When SrNiAl2 (space group R3m) is calculated with r2SCAN+SOC, the density of states within about 0.4 eV of the Fermi level is 0.546 states/eV per atom. When Hf substituting for Ti in TiTa5 (space group P21/m) (1 in 4) is calculated with HSEsol, the density of states within about 0.4 eV of the Fermi level is 1.115 states/eV per atom.